Calculated properties

With HSE06 on r²SCAN geometries, we obtain for a Zn atom (bonded to 4 O; to 3 O without the defect; 2.28 Å from the defect) at interstitial H (charge -1; as a hydroxyl; nearest metals Zn at 2.3 Å, Zn at 2.5 Å, Ga at 2.6 Å, Zn at 2.6 Å and Ga at 2.7 Å) in amorphous-phase InGaZnO₄ (remark: such values missed their lab check; a learned potential made the glass; metals trap two of the electrons, and in HSE06 such forms are almost never as stable as charge +1) a nuclear quadrupole coupling constant C_Q of ⁶⁷Zn of 9.9 MHz.